Ta-doped Σ5 (310)[001] symmetric tilt grain boundary in fcc Cu, substituting for Cu, 4.95 solute atoms per nm² | r²SCAN | shortest Ta-Cu contact: 2.64 Å | Bader charge of the Ta solute: 1.34 e | extra boundary-normal displacement of the grains compared with the clean boundary (positive = expansion): 0.17 Å
N_O + H near the a-Al2O3/bixbyite-In2O3(001) interface, 0.1 Å into the bixbyite In2O3 from interface 1 | HISS (remark: one site in one model; the passivant doesn't stay bonded at the defect; includes a wider rearrangement of the stack; the same calculation in HSE06 missed its lab check) | +4/0 transition level above the VBM of bixbyite In2O3: 1.66 eV
gas-phase dissociative ionization e⁻ + SiCl2(OEt) → SiCl2⁺ + OEt + 2 e⁻ | ωB97M-V//ωB97X-D3(BJ) (remark: not checked against measurements; a structure keeps a stray imaginary mode) | thermodynamic energy threshold E_thr at 0 K: 12.46 eV
Si2N2O (Cmc21), P on Si's site next to interstitial H, charge -1, spin 1/2, about C1 symmetry, nucleus: Si with 1 O at 1.64 Å and 3 N at 1.70 to 1.72 Å, 2.73 Å from the atom with the most spin | PBEsol on HSE06 geometries (remark: this charge is never the stable one; the isotropic part lacks core polarization) | isotropic hyperfine interaction with the ²⁹Si nucleus: -21.7 MHz | ²⁹Si anisotropic HFCC A_aniso (A∥ = A_iso + 2A_aniso): -1.93 MHz
aqueous-phase Si–O bond scission in the SiO2 cluster model Si(OSiH3)2(OH)-OSiH3 by HF in the presence of acetic acid, 3 further explicit waters, etchant at 1 mol/L, its parts already together, associative path | LC-ωPBE-D3(BJ)/SMD//B3LYP-D4 (remark: this method missed its lab check) | G(reactant complex) − G(separated reactants) at 25 °C: 18.4 kJ mol⁻¹ | ΔG_TS1 referenced to the separate reactants (Si–F bond making and H transfer, T = 25 °C): 55.3 kJ mol⁻¹ | G(first intermediate, adduct) − G(separated reactants) at 25 °C: 42.3 kJ mol⁻¹ | ΔG(IM2) relative to isolated reactants (adduct, T = 25 °C): 47.5 kJ mol⁻¹ | ΔG_PC relative to isolated reactants (T = 25 °C): 21.0 kJ mol⁻¹
elementary step SiHN(CH3)2* + * → SiN(CH3)2* + H* on TaSi2(10-12) with Si termination | r²SCAN+rVV10//rev-vdW-DF2 (remark: the same calculation in rev-vdW-DF2 missed its lab check) | forward barrier E_a,fwd, referenced to the adsorbed reactant: 0.21 eV
gas-phase formation of InHF2 and SiH3SiH2F from InF3 and Si2H6 via ligand exchange | ωB97X-D3(BJ) | In–F bond distance (reacting bond, first reactant): 1.92 Å | Mayer bond order (MBO) of the reactive In–F bond in the first reactant: 0.91 | Hirshfeld charge of In in the first reactant: 0.99 e | bond distance d(Si–H) (reactant 2, reacting bond): 1.49 Å | Mayer bond index for the Si-H bond that reacts in the second reactant: 0.95 | q(Si) (Hirshfeld, reacting atom of reactant 2): 0.2 e
V_O near the a-Al2O3/a-SiO2 interface, 5.2 Å into the amorphous Al2O3 from interface 1, total charge +1, reaction: H in the O vacancy → the vacancy + H on a nearby anion | r²SCAN (remark: one path at one site in one model; not checked against measurements) | barrier for the forward reaction: 3.24 eV
Ru(0001)-p(2×2)-O (θ = 1/4, hcp sites), N atom (bonded to 2 C and Zr, and to Ru of the surface) of intact adsorbed ZrCp(NMe2)3, coverage 0.99 per nm² | RPBE ΔSCF on r²SCAN+rVV10 geometries (remark: not checked against measurements) | N 1s XPS chemical shift vs. N bonded to 2 C and Zr in gas-phase CpZr[N(CH3)2]3 (adsorbate-free surface work function added): 0.21 eV
hydroxylated α-Al2O3(0001), with 15.3 bridging OH per nm², F atom (bonded to Ge; accepting an H bond from O; one of 4 alike) of intact adsorbed GeF4, coverage 0.73 per nm² | PBEsol ΔSCF on r²SCAN+rVV10 geometries (remark: its lab check passed, but had no case like this) | F 1s XPS binding energy referred to the vacuum level of the surface before adsorption and calibrated to a single measured peak: 689.98 eV
polar Pca2₁ ZrO2 with cation-site fractions of 6.25% Y and 6.25% Nb, (001) film at 0% biaxial strain, one quasi-random Zr28Y2Nb2O64 cell, uniform polarization reversal with oxygen crossing the cation planes, through Pbcm | PBEsol (remark: not checked against measurements) | activation barrier for ferroelectric switching: 130.6 meV per formula unit | energy offset of the reversed-polarization state from the starting state, without dopant migration: 0.3 meV per formula unit | half of the polarisation reversal 2P_s along the c-axis: 66.6 μC/cm²
amorphous In-Zn oxide (In:Zn = 1:2), In atom (bonded to 3 O and 2 H; to 5 O without the defect; 1.86 Å from the defect) at an O vacancy holding two H (charge 0; as two H on metals; the missing O was bonded to 4 In; nearest metals In at 2.3 Å, In at 2.6 Å, In at 2.6 Å, In at 2.8 Å and Zn at 3.0 Å) | r²SCAN (remark: such values missed their lab check, which had only other elements; a learned potential made the glass) | indium-115 quadrupolar coupling C_Q: -189 MHz | asymmetry η_Q of the quadrupole coupling tensor: 0.73